First-principles data

Calculations on RbAl(SeO4)2 (space group P-3) with r²SCAN yield a band gap Eg neglecting spin-orbit coupling (r2SCAN) of 4.55 eV.
With r²SCAN, we obtain for Ag3Mg4Pd2 (space group P-3m1, no. 164) a Fermi-level DOS projected onto Pd 4d orbitals (per eV per Pd atom) of 0.16 and a Fermi-level DOS projected onto Ag 4d orbitals (per eV per Ag atom) of 0.035.
Calculations on Ag3MgF6 (space group P21/c) with r²SCAN yield an electron effective mass of 13.00 m₀.
Calculations on O2ScTeY (space group P2_1/m, no. 11) with r²SCAN yield an average atomic basin volume of yttrium from Bader analysis of 13.7 Å3, an average atomic basin volume of scandium from Bader analysis of 9.9 Å3, an average atomic basin volume of oxygen from Bader analysis of 13.8 Å3 and an average atomic basin volume of tellurium from Bader analysis of 42.5 Å3.